Calculated properties

[DFT (PBEsol)] Ti5O2 (C2/c): lowest optical phonon frequency at Γ (imaginary shown as negative) = 142.1 1/cm
[DFT (PBEsol)] LaNiBi (P63/mmc), In substituting for Bi, 1 in 12: ΔE_sub = 0.98 eV
[optB88-vdW] Na5LiO6 (R32) (remark: doubtful: the cell and its end members may not have kept one structure): mixing energy relative to LiO and NaO in the P-6m2 structure = 64.28 meV/atom
[MACE-MPA-0 (machine-learned potential)] Ca2Ag (I4/mmm): volume per atom = 31.4 A^3/atom
[MACE-MPA-0 (machine-learned potential)] WMoC (P-3m1): c44 = 107.4 GPa, Poisson's ratio (Voigt–Reuss–Hill average) = 0.320, polycrystalline longitudinal sound velocity = 5.670 km/s, isotropic aggregate VS = 2.916 km/s, Debye temperature (elastic) = 418.6 K
[HISS] cobalt(II) pyrophosphate (P2_1/c) (remark: not the ground state): maximum site-projected spin moment = 2.723 Bohr magnetons
[DFT (PBEsol)] PdSeI2 (P-1): volume per atom = 28.2 A^3/atom
[HSE06 hybrid DFT] Hf2ZrIrN (Cmcm), (110) surface, 12.4 Å film: DOS within ~0.2 eV of EF = 0.437 states/eV per atom